DFT results

hafnon (HfSiO4), substitutional copper on the hafnium site, charge -1, S = 1, approximately C2v symmetry by HSE06 hybrid DFT => total spin population on the Cu atoms 1.09 electrons, total spin population on the Hf atoms 0.00 electrons, total spin population on the O atoms 0.90 electrons, total spin population on the Si atoms 0.01 electrons
C-type Y2O3, substitutional copper on the yttrium site, net charge -1, electron spin 1/2, host Y site with 6 bonds to O averaging 2.28 Å, symmetry close to C1 by PBEsol on HSE06 geometries => total spin population on the Cu atoms 0.57 electrons, total spin population on the O atoms 0.41 electrons, total spin population on the Y atoms 0.02 electrons
rutile GeO2 (P42/mnm), substitutional copper on the germanium site, spin-1/2 defect with charge -2, near-C_2h configuration by HSE06 hybrid DFT => total spin population on the Cu atoms 0.80 electrons, total spin population on the Ge atoms 0.00 electrons, total spin population on the O atoms 0.20 electrons
Si, interstitial copper atom, net charge 0, spin state S = 1/2, defect symmetry ~Td by PBEsol on HSE06 geometries (remark: probably depends on the cell's size) => total spin population on the Cu atoms 0.09 electrons, total spin population on the Si atoms 0.91 electrons